Calculated properties

We ran unimolecular rate theory on ωB97M(2)//PBE0-D3(BJ) on gaseous RuH2(PF3)4 (10 Pa in N<sub>2</sub> carrier gas at 100 Pa) (remark: the same calculation in ωB97M-V missed its lab check on main-group rates) and found that its log k upper limit (base 10, k in s⁻¹) for total one-step unimolecular decomposition at 200 °C is -1.4 and its log k upper limit (base 10, k in s⁻¹) for total one-step unimolecular decomposition at 300 °C is 1.9. We ran r2SCAN ΔSCF on r2SCAN+rVV10 geometries on an N atom (in C6H19AlN3; bonded to H, 2 C and Al; donating an H bond to O) of reacted Al(NMe2)3 (turned into C6H19AlN3 (with H from the slab, on Hf and O)) on amorphous HfO<sub>2</sub> with 6.7 OH groups/nm² (adsorbate coverage of 0.84 per nm²) (remark: its lab check passed, but had no case like this; one small patch, and a learned potential made the glass; other products may be lower) and found that its E<sub>B</sub>(N 1s) (adsorbate-free surface E<sub>vac</sub> = 0, calibrated to one experimental line) is 405.29 eV. We ran HSE06 + transition-state theory with a kT/h prefactor on a Si dangling bond (backed by three Si, a centre of the Pb family) near the interface of interface between SiO<sub>2</sub> and Si(001) (0.9 Å into the Si from interface 1, total charge -1, reaction: Si-H + H in a bond of the channel → bare Si + H2) (remark: one path at one site in one model; the bonds that change differ from those named; this method missed its lab check) and found that its log10 of the backward rate constant in s⁻¹, including ZPE correction, at 125 °C is 6.8 and its log10 of the backward rate constant in s⁻¹, including ZPE correction, at 400 °C is 9.5. We ran r2SCAN molecular dynamics on one impact of a neutral 75 eV Ar atom on Br-Si(100)(2×1) with one Si-Br bond on each dimer atom (normal incidence, aimed 0.1 Å from the highest atom (Br), path passing 0.10 Å from Br 2.1 Å above the top and 0.70 Å from Si at the top, slab at 0 K, depth below the host's highest atom (negative above)) (remark: one trajectory, not a mean) and found that its increase in potential energy at t = 25 fs is 10.21 eV, its increase in potential energy at t = 33.2 fs is 5.83 eV, its increase in potential energy at t = 42.1 fs is 8.91 eV, its increase in potential energy at t = 83.1 fs is 29.93 eV and its increase in potential energy at t = 544.6 fs is 27.51 eV. We ran RPBE on r2SCAN geometries on Sn<sub>Ta</sub> in Ta<sub>5</sub>N<sub>6</sub> (P6<sub>3</sub>/mcm) (most stable of the symmetry-inequivalent sites) (remark: not checked against measurements) and found that its dissolution energy of Sn with elemental bulk Sn and Ta as reference states is 4.38 eV. We ran harmonic transition-state theory on RPBE//rev-vdW-DF2 on the reaction Si2H6* + F* → SiH3SiH2* + HF* on Si-terminated IrSi(011) (axes b < a < c) precovered with 5.1 F per nm² (in-plane cell area 1.57 nm²) (remark: a bond is so stretched that an adsorbate may be little more than its pieces; the barrier may be too high, as the path starts above the reactants' lowest state; the saddle has no imaginary mode on a rigid slab; DFT didn't follow the whole path) and found that its log10 of the reverse rate constant in s⁻¹ at 300 °C, per site at unit coverages is -6.1. When the reaction Ru(hfac)2(CO)2(g) + 6 NH3(g) → Ru(s) + 6 HCN(g) + 6 CO(g) + H2(g) + 12 HF(g) (hfac: hexafluoroacetylacetonate) is calculated with optB88-vdW//rev-vdW-DF2 (remark: this method missed its lab check, putting depositions too far uphill), the reaction energy (electronic) is 12.19 eV, the reaction free energy at 200 °C with each gas at 1 bar is -2.90 eV, the reaction free energy at 300 °C with each gas at 1 bar is -5.70 eV and the reaction free energy at 400 °C with each gas at 1 bar is -8.49 eV. We ran r2SCAN-D4/SMD//B3LYP-D4 with no outer waters on aqueous [WOF<sub>3</sub>(OH)(H<sub>2</sub>O)] + H⁺ + e⁻ ⇌ [WOF<sub>3</sub>(H<sub>2</sub>O)<sub>2</sub>] (remark: the same calculation in ωB97M-V/SMD missed its lab check; the method's mean absolute error on like measurements is 0.26 V) and found that its standard reduction potential vs. SHE is -0.70 V. When F at the Σ9 (114)[1-10] symmetric tilt grain boundary in fcc Cu (one solute atom per 1.08 nm²) is calculated with RPBE (remark: the same calculation in r2SCAN missed its lab check), the segregation energy at the most stable site, relative to a substitutional site in bulk Cu (negative = favorable segregation) is -0.40 eV. We ran HSE06 hybrid DFT on Zn_Si near the a-SiO<sub>2</sub>/a-InGaZnO<sub>4</sub> interface (model 2) (1.6 Å into the amorphous SiO2 from interface 2, at a site bonded to 4 O, Fermi level at the VBM of amorphous InGaZnO4, against hcp Zn and Si) (remark: one site in one model; includes a wider rearrangement of the stack; not converged with the cell's size; a hybrid's energy for a metal is a doubtful reference; not checked against measurements) and found that its formation energy, charge state +2 is 5.28 eV, its formation energy, charge state +1 is 5.85 eV, its formation energy, charge state 0 is 7.28 eV and its formation energy, charge state -2 is 9.92 eV. We ran PBEsol on r2SCAN geometries on an Ni atom dissolved interstitially in amorphous La<sub>2</sub>Hf<sub>2</sub>O<sub>7</sub> (q = +1, mean over supercells) (remark: not checked against measurements; a learned potential made the glass) and found that its effective migration barrier over 10 Å, measured from the lowest site is 1.15 eV. We ran r2SCAN on a learned potential's geometries on one additional C atom incorporated in an amorphous Ti<sub>47</sub>N<sub>33</sub>O<sub>20</sub> matrix (mean value for the set of cells) (remark: an unconverged hop may be higher; the chain of hops may not join up in DFT; a learned potential made the glass) and found that its average hopping distance along the lowest-barrier endless path is 1.2 Å. We ran HSE06 hybrid DFT on Be on Ga's site next to Ge on Ga's site in beta-Ga2O3 (C2/m) (in its lowest form at each charge) (remark: not checked against measurements) and found that its lowest eigenvalue of the elastic dipole tensor in charge state 0 (positive for lattice expansion) is -11.8 eV, its P<sub>2</sub> (q = 0), elastic dipole tensor eigenvalue with P<sub>1</sub> ≤ P<sub>2</sub> ≤ P<sub>3</sub> (positive for expansion) is -11.2 eV and its largest principal value of the elastic dipole tensor in charge state 0 (positive for lattice expansion) is -7.9 eV. When an O atom (bonded to 4 In; to 3 In without the defect; 3.50 Å from the defect) at interstitial H (charge -1; as a hydroxyl; nearest metals In at 2.5 Å, In at 2.7 Å, In at 2.8 Å, In at 2.9 Å and In at 2.9 Å) in amorphous In<sub>2</sub>O<sub>3</sub> is calculated with HSE06 on r2SCAN geometries (remark: such values missed their lab check; a learned potential made the glass; it may ionize in a larger cell; metals trap two of the electrons, and in HSE06 such forms are almost never as stable as charge +1; includes a lasting rearrangement of the glass), the C_Q(¹⁷O) is -3.16 MHz. We ran DFT (PBEsol) on tetragonal P42/nmc Hf<sub>0.5</sub>Zr<sub>0.5</sub>O<sub>2</sub> with N occupying 3.12% of anion sites and compensating V_O on 1.56% of O sites (epitaxially strained to the (111) plane of the polar phase at 0% biaxial strain, in its own lowest-energy orientation, single Hf<sub>16</sub>Zr<sub>16</sub>O<sub>61</sub>N<sub>2</sub> SQS) (remark: the same calculation in r2SCAN+rVV10 missed its lab check) and found that its energy relative to the polar orthorhombic Pca2_1 film is 28.9 meV per formula unit. We ran HSE06 hybrid DFT on W on Ga's site with added H near the interface of amorphous SiO2 on β-Ga2O3(-201) (β-Ga<sub>2</sub>O<sub>3</sub>, 2.6 Å from interface 1) (remark: one site in one model; not checked against measurements) and found that its binding energy (positive if bound) relative to interstitial H 5.2 Å into the β-Ga2O3 (Fermi level at the VBM of β-Ga2O3) is -1.00 eV and its binding energy (positive if bound) relative to interstitial H 5.2 Å into the β-Ga2O3 (Fermi level at mid-gap of β-Ga2O3) is -0.71 eV. We ran rev-vdW-DF2 on the band of the symmetric N-C stretch of CH3 bonded to N (mixed with the rock of CH3 bonded to N; one mode per cell) at the reacting site after the step SiMe3(NMe2) → SiMe3* + NMe2* on bare Al(111) (1.1 nm² cell) (remark: such values missed their lab check in r2SCAN+rVV10; the product may have lower forms) and found that its harmonic frequency is 949 1/cm. When the gas-phase abstraction Co(Me-amd)2 + OH → Co(CH3NC(CH2)NCH3)(Me-amd) + H2O (Me-amd: N,N'-dimethylacetamidinate) is calculated with PBE0-D3(BJ)//ωB97X-D3(BJ) (remark: the same calculation in ωB97M-V missed its lab check on activation energies), the activation enthalpy at 298 K (from separated reactants, quintet path) is -54.9 kJ/mol. We ran harmonic transition-state theory on rev-vdW-DF2 on the reaction Mo((CH3)3CN)2Cl* + Al(CH3)3Cl* → Mo((CH3)3CN)2(CH3)Cl* + Al(CH3)2Cl* on Mo(110) (remark: this method missed its lab check on barriers; a pose with a barely broken bond is lower; the path may rise further; a lower minimum lies just before the saddle; only an estimate, as no saddle converged; further bonds break past the saddle) and found that its 200 °C forward rate constant per site at unit coverages, log10(k/s⁻¹) is 6.0, its 300 °C forward rate constant per site at unit coverages, log10(k/s⁻¹) is 6.8 and its 400 °C forward rate constant per site at unit coverages, log10(k/s⁻¹) is 7.3. We ran LAK ΔSCF on r2SCAN geometries on the nearest metal to an H on metal at an O vacancy holding one H (charge -1; with two electrons trapped on metals) in amorphous Ga-Zn oxide (Ga:Zn = 1:1) (remark: not checked against measurements; a learned potential made the glass; some sites may ionize in a larger cell; some sites include a lasting rearrangement of the glass) and found that its 1-standard-deviation spread of the Ga 2p XPS chemical shift over the 11 sites at which that atom is gallium is 0.30 eV. When Ga<sub>2</sub>SSe (GaSe structure) bilayer, layers ordered Se-Ga-Ga-S then S-Ga-Ga-Se going up, under AbbA BccB → AbbA CaaC sliding (atomic planes listed from the bottom, A/B/C for anions and a/b/c for cations) is calculated with r2SCAN+rVV10 (remark: not checked against measurements), the in-plane lattice constant held at the single-layer value is 3.664 Å, the magnitude of the electrostatic potential step across a lone GaSe-type Ga2SSe layer on this lattice is 0.216 V, the change in the electrostatic potential step (top vacuum minus bottom vacuum) is 7.2 mV, the switchable 2D polarisation (half the magnitude of the change in vertical dipole per unit area) is 0.032 pC/m, the energy per unit area required to separate the layers is 15.08 meV/Å² and the energy barrier to lateral sliding of the layers is 15.24 meV per unit cell. When an In atom (bonded to 4 O; to 5 O without the defect; 2.37 Å from the defect) at an O vacancy holding one H (charge +1; as H on metal; the missing O was bonded to 2 In and 2 Ga; nearest metals Ga at 1.9 Å, Ga at 2.2 Å, In at 2.4 Å, In at 2.4 Å and Zn at 3.5 Å) in amorphous oxide with a metal composition of In:Ga:Zn = 2:3:1 is calculated with HSE06 on r2SCAN geometries (remark: such values missed their lab check, which had only other elements; a learned potential made the glass), the ¹¹⁵In NMR quadrupolar coupling parameter C_Q is 440 MHz. When a free-standing 0.84 nm diameter [001] nanowire of RhSi (Pnma) (26 atoms per repeat, as Rh13Si13, 300 K, current along the wire) is calculated with PBEsol on rescaled r2SCAN geometries (remark: not checked against measurements; partly reconstructed from the ideal cut), the ballistic conductance at E − E<sub>F</sub> = -0.2 eV is 2.73 G₀, the ballistic conductance at E − E<sub>F</sub> = -0.1 eV is 3.03 G₀, the ballistic conductance at E − E<sub>F</sub> = +0.1 eV is 2.52 G₀ and the ballistic conductance at E − E<sub>F</sub> = +0.2 eV is 1.24 G₀. We ran TASK on interstitial O near the interface of Si4O5N2 on Si(001) (1.4 Å into the Si from interface 1, bonded to 2 Si at charge 0) (remark: one site in one model; shallow levels aren't counted; the defect moves or rebonds away from this site) and found that its single stable charge state over the full range of E<sub>F</sub> in the Si gap is 0.00 e. When Mn<sub>Zn</sub> in ZnO (charge state 0, total spin 5/2, approximate point group C3v) is calculated with r2SCAN on HSE06 geometries, the summed spin population Σρ(Mn) is 4.56 electrons, the summed spin population Σρ(O) is 0.37 electrons and the summed spin population Σρ(Zn) is 0.07 electrons. We ran PBEsol ΔSCF on r2SCAN geometries on Sc on Hf's site in HfSiO4 (I41/amd) (charge -1, atom: Hf with 8 O at 2.07 to 2.29 Å, 3.6 Å from the defect) (remark: such values missed their lab check, which had only other elements; the frozen core may make Hf's shifts 10 to 20% too large) and found that its Hf 4f core-level shift relative to the perfect crystal is -0.36 eV. We ran HSE06-D3(BJ)//r2SCAN+rVV10 on the etch step (*Ge)2(*GeH)Ge(OH) + HCl(g) → (*Ge)(*GeH)GeCl(OH) + *GeH (HCl breaking the Ge-Ge back bond) on (2×1)-reconstructed Ge(100) surface with one OH/H pair on every dimer and all OH on the same side of the row (reacting Ge with initial Ge–O 1.80 Å and Ge–Ge 2.44, 2.45, 2.52 Å, 2.45 Å bond cleaved, 1.28 nm² supercell) (remark: not checked against measurements; a proton is already shared or passed in the adsorbed state) and found that its adsorption energy of the pre-reaction complex (negative if exothermic) is -0.75 eV. We ran RPBE//rev-vdW-DF2 on the dissociation of adsorbed SiH<sub>3</sub>CH<sub>3</sub> into adsorbed SiH<sub>2</sub>CH<sub>3</sub> and H on Si/Ti-terminated C54 TiSi<sub>2</sub>(131) (a < b < c setting) and found that its activation energy (E<sub>a</sub>) relative to the adsorbed reactant state is 0.08 eV and its apparent activation barrier, referenced to the gas-phase reactant is -0.31 eV. We ran ωB97M-V//ωB97X-D3(BJ) on the gas-phase protolysis Ir(CH2CHCHCH2)Cp + HI → Ir(CH2CHCHCH2)I + CpH (remark: this method missed its lab check on activation energies) and found that its ΔH‡ (298 K, singlet path, vs. separated reactants) is 102.7 kJ mol⁻¹. We ran HSE06 ΔSCF on a Si atom (bonded to 4 O at 1.60 to 1.68 Å; 3.9 Å from the defect's centre; 2.6 Å into the amorphous SiO2 from the SiO2/Hf0.5Zr0.5O2 interface nearest the channel's lower face) at interstitial H (charge +1; 2.8 Å into the amorphous SiO2 from the SiO2/Hf0.5Zr0.5O2 interface nearest the channel's lower face) in a stack of Hf0.5Zr0.5O2/SiO2 on Si(001) (remark: atoms' shifts narrowly missed their lab check; one small model of the interface; the frozen core made Si's shifts 12% too large in test molecules) and found that its ΔBE (Si 2p, same atom, with defect minus without) is 0.27 eV. When aluminum and phosphorus co-doped tetragonal-phase Hf<sub>0.5</sub>Zr<sub>0.5</sub>O<sub>2</sub> (P42/nmc), at 3.12% and 3.12% of cation sites, respectively (zero stress, one Hf<sub>15</sub>Zr<sub>15</sub>AlPO<sub>64</sub> special quasirandom structure (SQS)) is calculated with r2SCAN+rVV10 (remark: the tetragonal cell is distorted, and is tetragonal only on average), the effective CN of Al is 4.8, the average first-shell bond length of Al is 1.893 Å, the effective CN of Hf is 6.4, the average first-shell bond length of Hf is 2.122 Å, the effective CN of Zr is 6.6 and the average first-shell bond length of Zr is 2.141 Å. We ran r2SCAN+rVV10 on (Li, V) co-doped layered hexagonal AlN with 12.5% Li and 12.5% V on the cation sites, layers held flat (zero stress, one Al<sub>36</sub>Li<sub>6</sub>V<sub>6</sub>N<sub>48</sub> special quasirandom structure (SQS)) (remark: not checked against measurements) and found that its lattice constant a is 3.305 Å and its c-axis length is 4.162 Å.